Computed values

According to rev-vdW-DF2, Mo(PF3)6 on I-precovered Mo(110) (3.4 I/nm²) (1.75 nm² cell) (remark: this method missed its lab check on clean surfaces; a ligand is bound by another atom than usual; it binds differently on the clean surface) has a change in adsorption energy from the clean surface (positive if weaker) of -0.32 eV.
At the optB88-vdW//rev-vdW-DF2 level, SiH3SiHSiH3/C54-TiSi2(111) (Si termination, C6H6 precoverage 1.7 nm⁻²) (1.82 nm² cell) (remark: the same calculation in rev-vdW-DF2 missed its lab check on clean surfaces; an adsorbate has partly split; the clean surface's cell may differ in width) shows a change in adsorption energy from the clean surface (positive if weaker) of 0.00 eV.
At the r2SCAN+rVV10//rev-vdW-DF2 level, atomic I adsorbed on Si-terminated CoSi2(111) precovered with 3.4 (EtCp) per nm² (1.49 nm² cell) (remark: the same calculation in rev-vdW-DF2 missed its lab check on clean surfaces; the layer has a lower arrangement that the search missed; the clean surface's cell may differ in width) shows a change in adsorption energy from the clean surface (positive if weaker) of 0.29 eV.
At the rev-vdW-DF2 level, CH2 adsorbed on Ru(0001) precovered with 1.9 chd per nm² (1.59 nm² cell, chd: 1,3-cyclohexadiene) (remark: this method missed its lab check on clean surfaces; the clean surface's cell may differ in width) shows a change in adsorption energy from the clean surface (positive if weaker) of 0.14 eV.
At the rev-vdW-DF2 level, Si2H6* on C6H6-precovered Si-terminated t-MoSi2(112) (1.8 C6H6 per nm²) (1.65 nm² cell) (remark: this method missed its lab check on clean surfaces; the clean surface's cell may differ in width) shows a change in adsorption energy from the clean surface (positive if weaker) of -0.12 eV.
At the RPBE//rev-vdW-DF2 level, CHOH adsorbed on Ir(211) precovered with 1.6 (EtCp) per nm² (1.82 nm² cell) (remark: the same calculation in rev-vdW-DF2 missed its lab check on clean surfaces; the clean surface's cell may differ in width) shows a change in adsorption energy from the clean surface (positive if weaker) of 0.04 eV.
At the r2SCAN+rVV10//rev-vdW-DF2 level, SiHCl3 on Co/Si-terminated CoSi(100) with 13.7 preadsorbed Si atoms per nm² (1.17 nm² cell) (remark: the same calculation in rev-vdW-DF2 missed its lab check on clean surfaces; a pose with a barely broken bond is lower; an adsorbed state may be short-lived; it may split as it lands; the slab's lower magnetic state isn't used; it binds differently on the clean surface) shows a change in adsorption energy from the clean surface (positive if weaker) of 0.83 eV.
According to optB88-vdW//rev-vdW-DF2, Al(CH3)3 on Rh(211) with 7.5 preadsorbed CH3 per nm² (1.07 nm² cell) (remark: the same calculation in rev-vdW-DF2 missed its lab check on clean surfaces; an adsorbed state may be short-lived; it may split as it lands; it binds differently on the clean surface) has a change in adsorption energy from the clean surface (positive if weaker) of 1.62 eV.
At the RPBE//rev-vdW-DF2 level, SiH3SiH2SiH2 adsorbed on Ru/Si-terminated CsCl-type RuSi(110) precovered with 12.3 O per nm² (0.97 nm² cell) (remark: the same calculation in rev-vdW-DF2 missed its lab check on clean surfaces; the surface itself rearranges; the layer rearranges into a lower form than its reference; an adsorbate has partly split; the search may have missed a lower arrangement of the layer; may include a further rebuilding of the surface) shows a change in adsorption energy from the clean surface (positive if weaker) of 2.80 eV.
At the r2SCAN+rVV10//rev-vdW-DF2 level, I2 adsorbed on Si-terminated RhSi(011) (MnP type, axes b < a < c) carrying 8.8 preadsorbed Cl per nm² (1.58 nm² cell) (remark: the same calculation in rev-vdW-DF2 missed its lab check on clean surfaces; an adsorbed state may be short-lived) shows a change in adsorption energy from the clean surface (positive if weaker) of 0.53 eV.
At the RPBE//rev-vdW-DF2 level, WO2Cl2 adsorbed on Si-terminated tetragonal WSi2(112) precovered with 4.8 CH3 per nm² (1.24 nm² cell) (remark: the same calculation in rev-vdW-DF2 missed its lab check on clean surfaces; the surface itself rearranges; the layer rearranges into a higher form than its reference, and a lower one may exist; it may split as it lands) shows a change in adsorption energy from the clean surface (positive if weaker) of 2.81 eV.
At the RPBE//rev-vdW-DF2 level, adsorbed NiCl2 on Si-terminated NiSi2(111) carrying 8.7 pre-adsorbed Cl per nm² (1.15 nm² cell) (remark: the same calculation in rev-vdW-DF2 missed its lab check on clean surfaces; the surface itself rearranges; it may split as it lands) shows a change in adsorption energy from the clean surface (positive if weaker) of 3.43 eV.
At the RPBE//rev-vdW-DF2 level, AlI3 adsorbed on the Cl-precovered (7.5 nm⁻²), Al/Ni-terminated NiAl(110) surface (0.94 nm² cell) (remark: the same calculation in rev-vdW-DF2 missed its lab check on clean surfaces; it may split as it lands; it binds differently on the clean surface) shows a change in adsorption energy from the clean surface (positive if weaker) of 0.90 eV.
At the r2SCAN+rVV10//rev-vdW-DF2 level, EtCp adsorbed on Ni/Si-terminated NiSi(111) precovered with 1.3 (EtCp) per nm² (1.54 nm² cell) (remark: the same calculation in rev-vdW-DF2 missed its lab check on clean surfaces; the clean surface's cell may differ in width) shows a change in adsorption energy from the clean surface (positive if weaker) of 0.25 eV.
According to r2SCAN+rVV10//rev-vdW-DF2, adsorbed SiH3SiH2 on the Ni-terminated δ-phase Ni2Si(100) slab (lattice parameters b < a < c) with a preadsorbed PF3 coverage of 2.9 nm⁻² (1.05 nm² cell) (remark: the same calculation in rev-vdW-DF2 missed its lab check on clean surfaces; the layer rearranges into a higher form than its reference, and a lower one may exist; a bond is so stretched that an adsorbate may be little more than its pieces) has a change in adsorption energy from the clean surface (positive if weaker) of 0.37 eV.
At the RPBE//rev-vdW-DF2 level, AlI3 on Al/Sc-terminated Al3Sc(111) in the presence of preadsorbed N(CH3)2 (4.3 × 10¹⁴ cm⁻²) (1.16 nm² cell) (remark: the same calculation in rev-vdW-DF2 missed its lab check on clean surfaces; an adsorbed state may be short-lived; it binds differently on the clean surface) shows a change in adsorption energy from the clean surface (positive if weaker) of 1.80 eV.
At the r2SCAN+rVV10//rev-vdW-DF2 level, AlH3(N(CH3)3) adsorbed on Al-terminated RuAl(100) precovered with 2.5 (EtCp) per nm² (1.61 nm² cell) (remark: the same calculation in rev-vdW-DF2 missed its lab check on clean surfaces; the layer rearranges into a higher form than its reference, and a lower one may exist; the search may have missed a lower arrangement of the layer; the clean surface's cell may differ in width) shows a change in adsorption energy from the clean surface (positive if weaker) of 0.48 eV.
According to rev-vdW-DF2, Ti(CH3)Cl3 adsorbed on Al-terminated Al3Ti(110) precovered with 17.1 H per nm² (1.4 nm² cell) (remark: this method missed its lab check on clean surfaces; the search may have missed a lower arrangement of the layer; it binds differently on the clean surface) has a change in adsorption energy from the clean surface (positive if weaker) of 1.24 eV.
At the optB88-vdW//rev-vdW-DF2 level, SiH3N(CH3)2* on Si-terminated TaSi2(10-12) precovered with 11.8 Si*/nm² (1.53 nm² cell) (remark: the same calculation in rev-vdW-DF2 missed its lab check on clean surfaces; an adsorbed state may be short-lived; it binds differently on the clean surface) shows a change in adsorption energy from the clean surface (positive if weaker) of 0.38 eV.
At the optB88-vdW//rev-vdW-DF2 level, Co(CO)2 on Al/Co-terminated CoAl(110) in the presence of preadsorbed AlCl (5.5 × 10¹⁴ cm⁻²) (0.91 nm² cell) (remark: the same calculation in rev-vdW-DF2 missed its lab check on clean surfaces; the layer rearranges into a higher form than its reference, and a lower one may exist; a ligand is bound by another atom than usual) shows a change in adsorption energy from the clean surface (positive if weaker) of -0.42 eV.
According to optB88-vdW//rev-vdW-DF2, adsorbed TaCl4 on Al-terminated Al3Ta(110) carrying 4.3 pre-adsorbed I per nm² (1.4 nm² cell) (remark: the same calculation in rev-vdW-DF2 missed its lab check on clean surfaces; the layer rearranges into a higher form than its reference, and a lower one may exist; an adsorbed state may be short-lived; the program warned about an electronic state) has a change in adsorption energy from the clean surface (positive if weaker) of 1.81 eV.
At the RPBE//rev-vdW-DF2 level, adsorbed MoO2Br2 on Si-terminated Mo3Si(110) carrying 14.8 pre-adsorbed H per nm² (1.35 nm² cell) (remark: the same calculation in rev-vdW-DF2 missed its lab check on clean surfaces; the layer rearranges into a higher form than its reference, and a lower one may exist; it may split as it lands) shows a change in adsorption energy from the clean surface (positive if weaker) of 0.36 eV.
According to r2SCAN+rVV10//rev-vdW-DF2, Ti(CH3)Cl3 adsorbed on Al-terminated γ-TiAl(110) precovered with 8.8 Cl per nm² (1.37 nm² cell) (remark: the same calculation in rev-vdW-DF2 missed its lab check on clean surfaces; the surface itself rearranges; the layer rearranges into a lower form than its reference; an adsorbed state may be short-lived; the search may have missed a lower arrangement of the layer; may include a further rebuilding of the surface; the layer is metastable; the slab's lower magnetic state isn't used; it binds differently on the clean surface) has a change in adsorption energy from the clean surface (positive if weaker) of 2.05 eV.
At the optB88-vdW//rev-vdW-DF2 level, SiH3CH3 adsorbed on the N(CH3)2-precovered Si-terminated NbSi2(10-12) surface (3.9 N(CH3)2/nm²) (1.53 nm² cell) (remark: the same calculation in rev-vdW-DF2 missed its lab check on clean surfaces; an adsorbed state may be short-lived; it binds differently on the clean surface) shows a change in adsorption energy from the clean surface (positive if weaker) of 0.30 eV.